PBEsol+DMFT run on trigonal TlNiGaF6(11-20) surface (space group P312, trigonal), 10.4 Å thick film finished: largest screened d-shell local moment in the paramagnetic phase = 1.935 Bohr magnetons, largest instantaneous d-shell moment m_inst = 1.952 Bohr magnetons
PBEsol+DMFT run on triclinic nickel(IV) fluoride (NiF4) (space group P-1, triclinic), O_F center (3-fold site), sublattice concentration 1/28 finished: largest screened d-shell local moment in the paramagnetic phase = 1.931 Bohr magnetons, largest instantaneous d-shell moment m_inst = 1.949 Bohr magnetons
PBEsol+DMFT run on Y2Co12P7 (space group P-6), Sc substituting for Y (15-fold site), 1 in 4 finished: largest screened d-shell local moment in the paramagnetic phase = 0.450 Bohr magnetons, largest instantaneous d-shell moment m_inst = 1.470 Bohr magnetons
PBEsol+DMFT run on LaRhAsF (space group P4/nmm) finished: largest screened d-shell local moment in the paramagnetic phase = 0.110 Bohr magnetons, largest instantaneous d-shell moment m_inst = 1.216 Bohr magnetons, quasiparticle mass enhancement = 1.110